DFT results

α-quartz SiO2(10-10) with 7.6 vicinal silanols per nm², recoil ejection of H from the surface, PKA: outermost H with 1 H–O bond to the surface, E$_{PKA}$ = 7.694 eV, direction: outward normal, cell: 1.31 nm², temperature: 0 K, one trajectory | r²SCAN molecular dynamics | upward displacement of the H atom at 1.42 fs 0.54 Å | upward displacement of the H atom at 3 fs 1.06 Å | upward displacement of the H atom at 4.98 fs 1.54 Å | upward displacement of the H atom at 8.35 fs 2.02 Å | upward displacement of the H atom at 13.93 fs 2.51 Å